{"formula": "PdPt2Sn4", "sg": "No. 12", "xc": "r2SCAN", "mean Bader charge on palladium atoms [e]": -0.59, "mean Bader charge on platinum atoms [e]": -1.07, "mean Bader charge on tin atoms [e]": 0.68}
{"formula": "AlCsO8S2", "sg": "No. 164", "xc": "r2SCAN", "mean Bader charge on cesium atoms [e]": 0.93, "mean Bader charge on aluminum atoms [e]": 2.65, "mean Bader charge on sulfur atoms [e]": 4.18, "mean Bader charge on oxygen atoms [e]": -1.49}
{"formula": "DyRh5Si3", "sg": "No. 176", "xc": "r2SCAN", "mean Bader charge on dysprosium atoms [e]": 1.72, "mean Bader charge on rhodium atoms [e]": -0.77, "mean Bader charge on silicon atoms [e]": 0.72}
{"formula": "BrCa2ClF2", "sg": "No. 99", "xc": "r2SCAN+rVV10", "mean Bader charge on calcium atoms [e]": 1.65, "mean Bader charge on bromine atoms [e]": -0.78, "mean Bader charge on chlorine atoms [e]": -0.82, "mean Bader charge on fluorine atoms [e]": -0.85}
{"formula": "Ag4AlGa2", "sg": "No. 2", "xc": "r2SCAN", "mean Bader charge on silver atoms [e]": -0.26, "mean Bader charge on gallium atoms [e]": 0.05, "mean Bader charge on aluminum atoms [e]": 0.95}
{"formula": "BaLaRh", "sg": "No. 166", "xc": "r2SCAN+rVV10", "mean Bader charge on barium atoms [e]": 0.73, "mean Bader charge on lanthanum atoms [e]": 0.97, "mean Bader charge on rhodium atoms [e]": -1.70}
{"formula": "Eu2F8K", "sg": "No. 12", "xc": "r2SCAN", "mean Bader charge on potassium atoms [e]": 0.92, "mean Bader charge on europium atoms [e]": 2.44, "mean Bader charge on fluorine atoms [e]": -0.73}
{"formula": "O7Sc2Te2", "sg": "No. 15", "xc": "r2SCAN", "mean Bader charge on scandium atoms [e]": 2.13, "mean Bader charge on tellurium atoms [e]": 2.36, "mean Bader charge on oxygen atoms [e]": -1.28}